First-principles data

Cu grain-boundary diffusion in fcc Rh along the Σ5 (310)[001] symmetric tilt boundary by r²SCAN (remark: this method missed its lab check) → migration energy of the Cu–vacancy pair on Rh sites along [001] 0.92 eV, migration energy of the Cu–vacancy pair on Rh sites along [13̄0] 0.95 eV